aqueous [TaF2(OH)3(H2O)], octahedral, singlet | B3LYP-D4/C-PCM with 12 explicit outer waters | Ta–F bond length (avg.): 1.964 Å | Ta–O(H) bond length (avg.): 1.935 Å | mean Ta–O(water) bond distance: 2.192 Å | number of solute–H···OH₂ hydrogen bonds to the outer waters: 5 | number of hydrogen bonds accepted from outer-sphere water molecules: 3
aqueous [TaF3(OH)2(H2O)] complex, octahedral, spin multiplicity 1 | B3LYP-D4/C-PCM with 12 explicit outer waters | Ta–F bond length (avg.): 1.963 Å | Ta–O(H) bond length (avg.): 1.906 Å | mean Ta–O(water) bond distance: 2.120 Å | number of solute–H···OH₂ hydrogen bonds to the outer waters: 4 | number of hydrogen bonds accepted from outer-sphere water molecules: 3